{"compound": "Mn2Ir", "space_group": "Cmcm", "method": "r²SCAN", "formation energy relative to the convex hull [meV/atom]": 12}
{"compound": "Sr2Ru3O8", "space_group": "C2/m", "method": "r2SCAN shifted to the HSE06 gap", "direct absorption edge (α = 10 μm⁻¹) [eV]": 2.69, "absorption coefficient at 589 nm from direct transitions [per μm]": 6.0}
{"compound": "monoclinic GeNb2O6", "space_group": "Cc", "system": "substitutional Cl impurity at the O site (Cl_O), under growth conditions most conducive to the defect, on the 4a site at (0.06, 0.08, 0.29)", "method": "r2SCAN with HSE06 band edges", "remark": "further charges may be stable", "defect formation energy ΔH_D,q (q = +1, E_F = E_V) [eV]": -0.61, "defect formation energy ΔH_D,q (q = 0, E_F = E_V) [eV]": 1.72}
{"compound": "tetragonal intermetallic Ti2Nb2Ir", "space_group": "I4/mmm", "method": "r²SCAN", "zz component of the Ir electric-field-gradient tensor in its principal axis system [×10²¹ V/m²]": -24.4}
{"compound": "rhombohedral bismuth americium oxide Bi6AmO12", "space_group": "R-3", "method": "r2SCAN shifted to the HSE06 gap", "absorption coefficient at 589 nm from direct transitions [per μm]": 5.0}
{"compound": "melt-quenched amorphous Si-B-La-Y-O (cation ratio Si:B:La:Y = 56:20:14:10)", "method": "r2SCAN+U with HSE06's shift", "remark": "a learned potential made the glass", "calculated Tauc gap [eV]": 6.538, "refractive index at 633 nm": 1.640}
{"compound": "LuSi–ZnO(000-1) interface", "method": "r²SCAN", "interfacial energy per unit area (γ_int) [J m-2]": -6.41}
{"compound": "tetragonal Ag2BaF2SrTe2", "space_group": "P4mm", "method": "r²SCAN", "Fröhlich coupling constant α for holes": 2.73, "polaron binding energy E_p (holes) [meV]": 71}
{"compound": "LaRuIrSi2", "space_group": "I-4m2", "method": "r²SCAN", "zz component of the Ru electric-field-gradient tensor in its principal axis system [×10²¹ V/m²]": 0.70}
{"compound": "orthorhombic intermetallic Y2CoAu", "space_group": "Amm2", "method": "r2SCAN + SOC", "orbital moment of Au for a-axis magnetisation [μ_B]": -0.012, "gold orbital moment m_orb for S ∥ c [μ_B]": -0.016}
{"compound": "tetragonal intermetallic Sr4PtAu", "space_group": "P4/mmm", "method": "r²SCAN", "zz component of the Pt electric-field-gradient tensor in its principal axis system [×10²¹ V/m²]": 0.54, "Pt quadrupolar asymmetry parameter η_Q": 0.00}
{"compound": "NaAg3F6", "space_group": "Amm2", "method": "r2SCAN shifted to the HSE06 gap", "absorption coefficient at 589 nm from direct transitions [per μm]": 20}
{"compound": "Sr3IrAg", "space_group": "C2/m", "system": "193Ir Mössbauer spectrum", "method": "r²SCAN", "electric quadrupole splitting at the iridium nucleus [mm/s]": 0.74, "zz component of the Ir electric-field-gradient tensor in its principal axis system [×10²¹ V/m²]": 4.48, "Ir quadrupolar asymmetry parameter η_Q": 0.66}
{"compound": "cubic BaLaMgO6Sb", "space_group": "F-43m", "system": "electron transport", "method": "HSE06 + SOC", "(PF/τ)_max (300 K, abs(S) ≥ 100 μV/K) [×10¹⁰ W/(m K² s)]": 7.2}
{"compound": "orthorhombic lithium molybdenum bromide Li5MoBr8", "space_group": "Cmmm", "method": "r2SCAN + SOC", "MAE density [MJ/m³]": 0.0037, "magnetic anisotropy energy (MAE) [meV per magnetic atom]": 0.0076}
{"compound": "irarsite (IrAsS)", "space_group": "P213", "system": "193Ir Mössbauer spectrum", "method": "r²SCAN", "electric quadrupole splitting at the iridium nucleus [mm/s]": -0.88, "zz component of the Ir electric-field-gradient tensor in its principal axis system [×10²¹ V/m²]": -5.72, "Ir quadrupolar asymmetry parameter η_Q": 0.00}
{"compound": "triclinic C44H30N4", "space_group": "P-1", "method": "r2SCAN+rVV10 shifted to the HSE06 gap", "absorption coefficient at 589 nm from direct transitions [per μm]": 34}
{"compound": "monoclinic CuLaSTe", "space_group": "P21/c", "method": "r²SCAN", "polaron effective mass m_p* (holes) [m_e]": 0.60}
{"compound": "triclinic C22H30O6S2", "space_group": "P-1", "method": "r2SCAN+rVV10 shifted to the HSE06 gap", "V-number": 4.9}
{"compound": "Sr2SiSe4", "space_group": "Ama2", "method": "r2SCAN+rVV10", "Sr RMS displacement per axis at 298 K [angstrom]": 0.139, "Si RMS displacement per axis at 298 K [angstrom]": 0.101, "Se RMS displacement per axis at 298 K [angstrom]": 0.116}
{"compound": "tetragonal intermetallic Fe3Pd4Cu", "space_group": "P4/mmm", "method": "r2SCAN + SOC", "MAE density [MJ/m³]": 0.067, "magnetic anisotropy energy (MAE) [meV per magnetic atom]": 0.015}
{"compound": "orthorhombic intermetallic FeAl2", "space_group": "Cmcm", "method": "r2SCAN + SOC", "μ₀H_K [T]": 0.98}
{"compound": "GaMo4S8", "space_group": "F-43m", "system": "on the r2SCAN structure", "method": "G₀W₀@r2SCAN", "calculated E_g^dir [eV]": 0.56}
{"compound": "tetragonal ordered CdTe0.2S0.8", "space_group": "I-4m2", "system": "Te self-interstitial (Te_i), under the most favorable growth conditions for the defect", "method": "r2SCAN+rVV10 with HSE06 band edges", "defect formation energy ΔH_D,q (q = +1, E_F = E_V) [eV]": 1.67, "defect formation energy ΔH_D,q (q = 0, E_F = E_V) [eV]": 1.85}